Calculated properties

DFT-r2SCAN predicts that interstitial Ge at the 90° Shockley partial in Si in Fd-3m (Burgers vector 1/6⟨112⟩, line along ⟨110⟩, glide plane (111), core structure: glide set, with the double-period reconstruction, one defect per 15.4 Å of line) has a distance between germanium and its closest atom in the bulk, charge +2 of 2.49 Å and a Löwdin partial charge of Ge in the bulk for the +2 charge state of 0.24 e.